compound, space group, case, functional, result
rhombohedral ordered AlP0.2Sb0.8(11-20) surface, "R3m, rhombohedral", 4.3 Å film, DFT-LDA, calculated band gap 1.64 eV
cubic Cu7In, "Fm-3m, cubic", "point defect Li_Cu (next to 10 Cu and 2 In), 1 in 28", HSE06 hybrid DFT, average DOS within approximately ±0.4 eV of the Fermi level 0.188 states/eV per atom